Simulation summary

Crystal & System & Functional & Remark & Result \\
\hline
O$_{2}$ interstitial in melt-quenched amorphous InGaZnO$_{4}$ (quench rate: 3 K/ps) & at a site beside a void where it rests at charge 0 as a triplet O2 molecule, with O bonded to Zn at 2.25 Å, and O bonded to In at 2.52 Å, Fermi level at the conduction band minimum, against O2 gas & HSE & a learned potential made the glass; not checked against measurements, and a related check on crystals missed; without dispersion; one site in one model & formation energy (charge 0) 1.37 eV; formation energy (charge -1) 0.39 eV; formation energy (charge -2) -0.06 eV \\
Mo(CH$_{2}$CHCH$_{2}$)(CO)(ads) on Mo(110) & - & r2SCAN+rVV10//rev-vdW-DF2 & the same calculation in rev-vdW-DF2 missed its lab check & formation energy (against Mo(s), CH4(g), H2O(g) and H2(g)) 2.85 eV \\
CHCCHC(C)CHC adsorbed on Ru(10-11) & - & RPBE//rev-vdW-DF2 & the same calculation in rev-vdW-DF2 missed its lab check & formation energy (against CH4(g) and H2(g)) 8.74 eV \\
NH2 adsorbed on Rh(111) precovered with 6.0 NH per nm² & 1.01 nm² cell & r2SCAN+rVV10//rev-vdW-DF2 & the same calculation in rev-vdW-DF2 missed its lab check on clean surfaces; the slab's lower magnetic state isn't used & formation energy (against NH3(g) and H2(g)) -0.13 eV; change in adsorption energy from the clean surface (positive if weaker) 0.45 eV \\
interstitially incorporated N$_{2}$ molecule in amorphous gallium-zinc oxide (Ga:Zn molar ratio of 5:1) & E$_{F}$ = E$_{CBM}$, with respect to N$_{2}$(g), site bordering a void, geometry at charge 0: N$_{2}$ molecule, both N atoms without metal bonds & DD-PBE0 & a learned potential made the glass; not checked against measurements; without dispersion; one site in one model & formation energy (charge 0) 1.21 eV \\
PO(ads) on CoSi(100) with Co/Si termination & - & RPBE//rev-vdW-DF2 & the same calculation in rev-vdW-DF2 missed its lab check & formation energy (against H2O(g), PH3(g) and H2(g)) -0.52 eV \\
ZnF(ads) on W(110) & - & rev-vdW-DF2 & this method missed its lab check; some starts fell apart, so it may be short-lived & formation energy (against Zn(s), HF(g) and H2(g)) -1.33 eV \\
Ni/Si-terminated NiSi(111) with adsorbed cyclo-C(CH$_{2}$CH$_{3}$)(SiI$_{2}$)CHCHCHCH & - & r2SCAN+rVV10//rev-vdW-DF2 & the same calculation in rev-vdW-DF2 missed its lab check & formation energy (against CH4(g), SiH4(g), HI(g) and H2(g)) 3.59 eV \\
Ir(C$_{2}$H$_{5}$)(CO)$_{3}$(ads) on IrAl(110) with Al/Ir termination & - & optB88-vdW//rev-vdW-DF2 & the same calculation in rev-vdW-DF2 missed its lab check & formation energy (against Ir(s), CH4(g), H2O(g) and H2(g)) 4.59 eV \\
Ir(cyclo[C(CH2)CHCHCHCH])(chd) adsorbed on Ir(111) & chd: 1,3-cyclohexadiene & RPBE//rev-vdW-DF2 & the same calculation in rev-vdW-DF2 missed its lab check & formation energy (against Ir(s), CH4(g) and H2(g)) 14.22 eV \\
O interstitial in amorphous In-Ga-O (In:Ga = 1:5) & Fermi level at the CBM, chemical potential set by ½O$_{2}$, site forming a peroxide-type O–O dimer in the 0 charge state, with Ga neighbors at 1.93 and 2.01 Å from one atom and 1.94 and 2.18 Å from the other & HISS & a learned potential made the glass; not checked against measurements, and a related check on crystals missed; a single hole may be bound too weakly; one site in one model & formation energy (charge -1) -0.45 eV \\
SiH$_{3}$SiH$_{2}$ on Si-terminated TiSi(210) (b < c < a setting) & - & r2SCAN+rVV10//rev-vdW-DF2 & the same calculation in rev-vdW-DF2 missed its lab check & formation energy (against SiH4(g) and H2(g)) -1.95 eV \\
SiCl$_{2}$CH$_{3}$ on the Si-terminated C49-TiSi$_{2}$(021) surface (a < c < b) & - & RPBE//rev-vdW-DF2 & the same calculation in rev-vdW-DF2 missed its lab check & formation energy (against CH4(g), SiH4(g), HCl(g) and H2(g)) -1.22 eV \\
Mo(C$_{6}$H$_{6}$)* on Si-terminated t-MoSi$_{2}$(112) & - & rev-vdW-DF2 & this method missed its lab check & formation energy (against Mo(s), CH4(g) and H2(g)) 4.47 eV \\
CH$_{3}$CO adsorbate on RuAl(100), Al-terminated & - & r2SCAN+rVV10//rev-vdW-DF2 & the same calculation in rev-vdW-DF2 missed its lab check & formation energy (against CH4(g), H2O(g) and H2(g)) 1.82 eV \\